PBEsol run on wurtzite magnesium telluride, input geometry: Cmc2_1, No. 36 (remark: without LO-TO splitting) finished: top optical phonon = 261 cm⁻¹
PBEsol run on TaNbSe8 (space group P422) finished: energy of formation = -0.57 eV per atom